{"compound": "cubic Pb3Bi", "space_group": "Pm-3m, No. 221", "method": "DFT (LDA)", "screened Coulomb parameter N(EF)⟨W⟩_FS": 0.22, "effective Coulomb repulsion μ* at a phonon energy scale of 25 meV": 0.09, "spin-fluctuation repulsion parameter μₛ": 0.05}